Task: estimate the r2SCAN result for the Chevrel MgMo$_6$S$_8$(11$\bar{2}$0) surface.
Answer: surface energy 0.5 J/m²

Q: What does our DFT code (PBEsol) give for HfO2: monoclinic HfO2 with 2 F and 1 N added, and 2 O removed, in charge state −1, structure d5bdb6?
A: The energy from the start is -1.03 eV.

Q: What does r2SCAN+rVV10 give for La$_2$NiI [P6$_3$/mmc] (NM calculation)?
A: The density is 6.25 g/cm³, the cohesive energy is 4.52 eV/atom and the states at Fermi level is 0.791 per eV per atom.

Task: estimate the VASP (PBE+U) result for the silver (100) surface coated with MnO and then MgO at a compressive strain of 0.3%.
Answer: work function 3.66 eV, ordering energy 8.8 meV, film's stress -4.95 N/m and work of separation 0.470 J/m²

Q: What does r2SCAN give for the H interstitial in Tb$_5$Ni$_2$Tl [I4/mcm]?
A: The binding energy of one added H atom is 1.19 eV and the volume that one added H atom takes up is 0.9 Å³.

Task: estimate the r2SCAN result for RbBr$_2$F [P$\bar{6}$m2].
Answer: electronic permittivity by r2SCAN 2.94

Task: estimate the r2SCAN result for KCuNb$_2$S$_4$ [P3m1].
Answer: energy of formation -1.2 eV per atom

Task: estimate the RPBE result for the MgPd$_2$(210) surface [Pnma].
Answer: energy of CH4's fragments side by side in RPBE 0.91 eV

Q: What does PBE give for the C15 NaPt$_2$(100) surface [Fd$\bar{3}$m]?
A: The surface energy is 1.3 J/m².

Q: What does r2SCAN+rVV10 give for K$_2$PtBr$_6$ [P4/mnc]?
A: The net moment is 0.0 μB per atom.

Task: estimate the r2SCAN result for ZrSBr [F$\bar{4}$3m].
Answer: largest atomic moment 0.24 μB, magnetisation 0.00 T and lead of parallel spins over the best other order -8.5 meV per magnetic atom

Q: What does HSE06 defect energies with mass action give for WS$_2$–MoS$_2$ alloy (20% MoS$_2$) doped with Ta to 10^20.55 cm⁻³ and grown at 1100 °C at anion share 0.7 (remark: in holes, at the solubility limit)?
A: The log10 of the doping limit per cm³ is 20.75.